## the reaction Si2H6* → 2 SiH3* on Si-terminated TaSi2(10-12) precovered with 15.7 F per nm², 1.53 nm² cell
rev-vdW-DF2 results
remark: the layer has a lower arrangement that the search missed; the barrier may be too high, as the path starts above the reactants' lowest state; the surface itself rearranges; counts from the reactant's rearranged layer; the top may be too high, as its layer is in a higher form than the reactant's; the search may have missed a lower arrangement of the layer; may include a further rebuilding of the surface; a lower path, on which other bonds change too, may exist
TS bond distance of the cleaving Si–Si bond: 2.66 Å
ν‡ (magnitude of the imaginary frequency, fixed slab): 149 cm-1
net Bader charge of the adsorbate at the transition state: 0.46 e
zero-point energy correction to the forward activation energy: 0.03 eV

## an extra Rh atom in amorphous Zn2SiO4, charge 0, mean over cells
r2SCAN results
remark: not checked against measurements; a learned potential made the glass; a lower path may be missing; the glass settles at the lowest site, which raises the barrier
activation barrier for moving 10 Å from the ground-state site: 2.09 eV

## reaction Ti(CH3CH(CH3)O)4* → Ti(CH3CH(CH3)O)3(CH3C(CH3)O)* + H* on Si-terminated C54-TiSi2(111) precovered with 2.8 CH3CH(CH3)O per nm², surface cell area 1.82 nm²
harmonic transition-state theory on optB88-vdW//rev-vdW-DF2 results
remark: the same calculation in rev-vdW-DF2 missed its lab check on clean surfaces' barriers; the surface itself rearranges; the search may have missed a lower arrangement of the layer; may be too fast, as any rise to the separated fragments isn't counted
200 °C forward rate constant, log10(k/s⁻¹): -3.8
300 °C forward rate constant, log10(k/s⁻¹): -1.0
400 °C forward rate constant, log10(k/s⁻¹): 0.9
log10 of the reactive sticking coefficient at 300 °C, neglecting site blocking by the layer: -8.7

## the gas-phase insertion RhH(CO)4 + SiHCl → Rh(SiH2Cl)(CO)4
transition-state theory with Eckart tunneling on r2SCAN-D4//ωB97X-D3(BJ) results
remark: the same calculation in ωB97M-V missed its lab check on rates; may be far slower at low pressure
log10(k$_∞$/cm³ molecule⁻¹ s⁻¹) at 100 °C: -9.5
log10(k$_∞$/cm³ molecule⁻¹ s⁻¹) at 200 °C: -9.5
log10(k$_∞$/cm³ molecule⁻¹ s⁻¹) at 300 °C: -9.9
log10(k$_∞$/cm³ molecule⁻¹ s⁻¹) at 400 °C: -10.4